DFT results

Q: What does GGA-PBEsol give for tetragonal titanium trialuminide (TiAl3) (I4/mmm) (D0₂₂, ideal tension in [110], relaxed transverse and shear stresses) (remark: the same calculation in r2SCAN missed its lab check)?
A: The ideal tensile strength (first maximum of the true stress) is 20.3 GPa.

Q: What does GGA-PBEsol give for an ordered alloy with lanthanum at a site fraction x = 1/16 on the tungsten sublattice of wolfram (W) (Im-3m) (neutral W15La supercell, space group Pm-3m, uniaxial tension along [100], transverse stresses relaxed) (remark: not checked against measurements; earlier instabilities weren't tested)?
A: The ideal tensile strength (first maximum of the true stress) is 24.3 GPa, the engineering strain corresponding to the ideal tensile strength is 10.9 % and the relative change in ideal tensile strength (ITS) compared with the undoped material is -18.7 %.

Q: What does RPBE give for cubic boron monoarsenide (BAs) (F-43m) (constant hydrostatic P = 8 GPa, tension ∥ [111], other σij relaxed, σ and ε referenced to the state under P alone) (remark: not checked against measurements)?
A: The ideal tensile strength (first maximum of the true stress) is 33.8 GPa and the engineering strain corresponding to the ideal tensile strength is 16.6 %.

Task: estimate the r²SCAN result for lead substituted into the Σ9 (221)[1-10] symmetric tilt grain boundary of fcc aluminum (GB coverage: 1 Pb/(0.48 nm²), loading: tension along the GB normal, T: 0 K, lateral lattice: fixed, bicrystal: 80 sites, min. width: 5.6 Å, GB spacing: 14 Å) (remark: not checked against measurements; a rearranged structure's, as it gave way in part first, so it may depend much on the loading steps; usually a few % past an instability).
Answer: highest normal stress reached in ideal tensile deformation 5.5 GPa

Task: estimate the RPBE result for a perfect crystal of CsCl-type NiAl (pulled normal to (112) at 0 K with the lateral lattice held and no shear, in its smallest cell, which allows no slip) (remark: not checked against measurements).
Answer: highest normal stress reached in ideal tensile deformation 23.6 GPa

Task: estimate the r²SCAN result for an ordered alloy with boron at a site fraction x = 1/8 on the aluminum sublattice of aluminium nitride (AlN) (P63mc) (B4 parent lattice, cell formula Al7BN8, cell symmetry P3m1, total charge 0, tensile axis [0001], uniaxial stress conditions) (remark: not checked against measurements; the structure may change to another form before the highest stress; earlier instabilities weren't tested; the guest probably rearranges at a first, lower peak).
Answer: ideal tensile strength (a later, higher peak of the true stress) 34.0 GPa

Task: estimate the r²SCAN result for an ordered alloy with tellurium at a site fraction x = 1/16 on the copper sublattice of copper (Cu) (Fm-3m) (charge-neutral Cu15Te supercell (Im-3m) under uniaxial tensile stress along [110]) (remark: not checked against measurements; earlier instabilities weren't tested).
Answer: ideal tensile strength (first maximum of the true stress) 3.65 GPa, engineering strain corresponding to the ideal tensile strength 7.5 % and relative change in ideal tensile strength (ITS) compared with the undoped material -32.8 %

Q: What does GGA-PBEsol give for cubic yttrium(III) oxide (Y2O3) (Ia-3) (cubic bixbyite, relaxed uniaxial tension in the [100] direction) (remark: the same calculation in r2SCAN missed its lab check; the structure may change to another form before the highest stress; in r2SCAN an instability sets in before the peak)?
A: The ideal tensile strength (first maximum of the true stress) is 38.8 GPa.

Q: What does RPBE give for an ordered alloy with scandium at a site fraction x = 1/16 on the ruthenium sublattice of ruthenium metal (Ru) (P63/mmc) (neutral Ru15Sc supercell, space group P-6m2, uniaxial tension along [0001], all other stress components relaxed) (remark: not checked against measurements; earlier instabilities weren't tested; the pure host has one before its peak)?
A: The ideal tensile strength (first maximum of the true stress) is 28.0 GPa, the engineering strain corresponding to the ideal tensile strength is 13.7 % and the relative change in ideal tensile strength (ITS) compared with the undoped material is -29.8 %.

Task: estimate the r²SCAN result for hexagonal zirconium boride (ZrB2) (P6/mmm) (structure type AlB2, tensile axis ∥ [0001], other σij = 0) (remark: this method missed its lab check).
Answer: ideal tensile strength (first maximum of the true stress) 55.1 GPa and σ_ideal/E 0.139

Task: estimate the RPBE result for cubic indium(III) arsenide (InAs) (F-43m) (tensile loading in the [211] direction, uniaxial stress state) (remark: the same calculation in r2SCAN missed its lab check).
Answer: ideal tensile strength (first maximum of the true stress) 7.55 GPa

Task: estimate the rev-vdW-DF2 result for MoS2 (P63/mmc) (2H polytype, in tension along [0001], other stresses relaxed) (remark: the same calculation in r2SCAN+rVV10 missed its lab check).
Answer: ideal tensile strength (first maximum of the true stress) 1.87 GPa